Within LDA, Pca2₁ HfO2 with Al on 6.25% and Ta on 6.25% of the cation sites ((001) film at -2% biaxial strain, one quasi-random Hf28Al2Ta2O64 cell, single domain, axis 1 the long one and 3 along the polarization as counted from fluorite) (remark: not checked against measurements) is found to have an out-of-plane d33,f of a substrate-clamped film of -2.36 pm/V.
Within PBEsol on HSE06 geometries, a Co_Ga center in α-gallium mononitride (charge -1, spin 3/2, about C3v symmetry, nucleus: Ga with 4 N at 1.91 to 1.96 Å, 3.18 Å from the atom with the most spin, mean of 6 alike) is found to have an e²qQ/h for ⁶⁹Ga of -12.0 MHz and a Voronoi spin population of the atom of 0.008 electrons.